Computed values

Q: What does revPBE give for barium platinum silicide (BaPtSi₃) (I4mm)?
A: The density of states within about 0.4 eV of the Fermi level is 0.323 states/eV per atom.

Q: What does PBEsol give for titanium vanadium oxide (TiVO₄) (P-42₁m)?
A: The energy of formation is -2.75 eV/atom.

Q: What does HSE06 give for Mo4S5Se3 (Pm)?
A: The calculated widest gap near the Fermi level is 1.181 eV and the calculated gap between filled and empty levels is 1.181 eV.

Task: estimate the PBE+D3(BJ) result for a sheet of ZrSn3S8 (P2/m) (2 layers).
Answer: electron affinity 5.85 eV

Task: estimate the PBEsol result for a neutral cadmium vacancy defect (v_{Cd}) (next to 3 S and 1 Se) in Cd₃S₂Se (P3m1) (24-atom supercell, elemental reference states).
Answer: defect formation energy 3.71 eV

Q: What does r2SCAN give for SnGe₂C₃ (Imm2)?
A: The volume is 13.2 Å³/atom.

Q: What does PBEsol give for GaAl2Sb3 (P3m1)?
A: The volume is 29.0 Å³/atom.

Task: estimate the LDA result for Hf3TiS8 (P2/m) (remark: doubtful: it includes the strain energy of another functional's geometry).
Answer: energy of formation -1.74 eV/atom